First-principles data

Task: estimate the TASK result for SnIn2ZnO6 in R3.
Answer: calculated min. direct gap minus Eg (TASK mGGA) 0.06 eV

Q: What does TASK give for RbOCN in Ima2?
A: The calculated min. direct gap minus Eg (TASK mGGA) is 0.07 eV.